Calculated properties

| formula | system | functional | remark | proportion of the band due to the named motion [%] |
|---|---|---|---|---|
| bare Mo(110) | band of the rock of CH2 bonded to C and two Mo (mixed with the twist of CH2 bonded to C and two Mo; one mode per cell) at the reacting site after the step Et* → CH2=CH2* + H* (earlier: Et is adsorbed alone), 1.1 nm² cell | r2SCAN+rVV10 | the product may have lower forms | 68 |
| α-cristobalite SiO2(101) with 4.9 single silanols per nm² | band of the twist of CH2 bonded to C and Zn (mixed with the rock of CH3 bonded to C; one mode per cell) at the reacting site after the step Hf-O-H* + ZnEt2 → Hf-O-ZnEt* + C2H6 (earlier: HfCl4 binds at O-H and loses Cl as HCl, then H2O replaces the grafted group's Cl with OH, releasing HCl (three times)), 1.6 nm² cell | r2SCAN+rVV10 | the product may have lower forms | 43 |
| HfO$_{2}$(-111) (monoclinic, hydroxylated, terminal OH 2.3/nm², bridging OH 2.3/nm²) | band of the rock of CH3 bonded to C (mixed with the twist of CH2 bonded to C and Ga; bend of OH bonded to Ga and Hf; 4 modes per cell) at the reacting site after the step O-H* + GaEt3 → O-GaEt2* + C2H6, A$_{cell}$ = 1.3 nm² | r2SCAN+rVV10 | the product may have lower forms | 43 |
| clean Ru(0001) | band of the skeletal bend at CH bonded to two C and Ru (mixed with the skeletal bend at Ru bonded to five C and three Ru; bend of CH bonded to two C and Ru; the highest in wavenumber of 3 such; 2 modes per cell) at the reacting site after the step RuCp2 → Ru(C5H5)* + C5H5*, A$_{cell}$ = 1.0 nm² | r2SCAN+rVV10 | the product may have lower forms | 53 |